With rev-vdW-DF2, we obtain for the elementary step CH3C(CH2)CH3* + * → CH3C(CH2)CH2* + H* on Ru(10-15) a breaking C-H bond distance at the TS of 1.40 Å, a TS imaginary mode frequency with a frozen slab (absolute value) of 660 cm^-1, a Q_ads^TS (Bader, net) of -0.21 e and a ΔZPE‡ (forward) of -0.11 eV. With rev-vdW-DF2, we obtain for the reaction Mo((CH3)3CN)2(N(CH3)2)2* → Mo(CH3C(CH2)(CH3)N)((CH3)3CN)(N(CH3)2)2* + H* on Mo(110) precovered with 9.1 O per nm² (simulation cell of 1.75 nm² in the surface plane) a breaking C-H bond distance at the TS of 1.62 Å, a TS imaginary mode frequency with a frozen slab (absolute value) of 1030 cm^-1, a Q_ads^TS (Bader, net) of -1.26 e and a ΔZPE‡ (forward) of -0.14 eV.